Q: What does DFT (PBEsol) give for intermetallic CoPt9Ni2 (P4/mmm)?
A: The average DOS within approximately ±0.4 eV of the Fermi level is 1.392 states/eV per atom, the spin polarisation in the vicinity of the Fermi level is -30.59 % and the max. atomic spin moment ms is 1.998 Bohr magnetons.

Task: estimate the DFT (PBEsol) result for intermetallic VZn3Pt5 (Imm2).
Answer: average DOS within approximately ±0.4 eV of the Fermi level 0.658 states/eV per atom

Task: estimate the rev-vdW-DF2 result for the hafnium niobium carbide HfNb4C3 (P63/mmc).
Answer: average DOS within approximately ±0.4 eV of the Fermi level 0.574 states/eV per atom

Task: estimate the OFR2 result for Mn substituting for Ru in Zr3RuRh2 (P4/mmm) (1 in 4).
Answer: average DOS within approximately ±0.4 eV of the Fermi level 0.771 states/eV per atom